Computed values

Compound; Functional; Remark; Diffusion barrier of the P_CuV_Cu pair [eV]; Migration barrier of the P interstitial or interstitialcy [eV]
diffusion of P through the fcc Cu lattice; RPBE; the same calculation in r2SCAN missed its lab check; 0.51; 0.55